DFT results

Within ωB97X-D3(BJ), the gas-phase ligand exchange AlCl3 + Al(N(CH3)2)3 → Al(N(CH3)2)Cl2 + Al(N(CH3)2)2Cl is found to have a Al-Cl distance (reacting bond in the first reactant) of 2.07 Å, a Al-Cl Mayer bond order (reacting bond in the first reactant) of 1.27, a Hirshfeld charge on the Al in the first reactant of 0.54 e, a Al-N distance (reacting bond in the second reactant) of 1.78 Å, a Al-N Mayer bond order (reacting bond in the second reactant) of 1.11 and a Hirshfeld charge on the Al in the second reactant of 0.58 e.
A C atom (in a molecule with no bond to the surface; bonded to 2 H, O and C; one of 4 alike) of intact adsorbed Si(OEt)4 on amorphous SiO2 with 4.1 Si-CH3 per nm² (coverage 0.69 per nm²) was studied in r²SCAN ΔSCF on r²SCAN+rVV10 geometries (remark: its lab check passed, but had no case like this; one small patch, and a learned potential made the glass), where its core-level C 1s binding energy (from the vacuum level of the adsorbate-free surface, calibrated to one measured line) equals 290.98 eV.